DFT results

With PBEsol, we obtain for Zn-alloyed rock-salt CaO containing 4 Zn in place of Ca per 16 formula units (single SQS, relaxed to zero stress) (remark: not checked against measurements) an energy ΔE relative to a phase-separated mixture of 0.75 CaO (B1) and 0.25 ZnO (B4) of 136.1 meV per formula unit.